Formula & Case & Method & B–Cl distance (bond formed in the reaction) [angstrom] & Bond order (Mayer) of the B–Cl bond formed on going from reactants to products \\
\hline
intermediate formed when MoH(O)2Cl undergoes gas-phase ligand exchange with BH3 to yield MoH2(O)2 and BH2Cl & total spin 0, having both the existing and the new bonds & ωB97X-D3(BJ) & 1.90 & 0.78 \\
intermediate formed when TiH3Cl undergoes gas-phase ligand exchange with BH3 to yield TiH4 and BH2Cl & total spin 0, having both the existing and the new bonds & ωB97X-D3(BJ) & 1.91 & 0.86 \\